DFT results

- Ti₈C₃N₃S₂ (P3̄m1, No. 164): r2SCAN reflectance (450 nm) 40 %, reflectance (550 nm) 48 %, reflectance (633 nm) 62 %, reflectance (650 nm) 63 %
- barium lanthanum telluride (Ba₂La₃Te₆) (C2/m, No. 12): r²SCAN+rVV10 band centre from the Fermi level (filled shells, Te 5s) -11.61 eV, electrons per atom (filled shells, Te 5p) 4.8, band centre from the Fermi level (filled shells, Te 5p) -3.28 eV